Calculated properties

Compound; Space group; Case; Functional; Refractive index at 589 nm with excitons
rhombohedral BaBi2ZrO6; #148; at 3 GPa; HSE06+BSE; 2.376
Zn2ScGa3O8; R-3m; -; G0W0+BSE; 1.978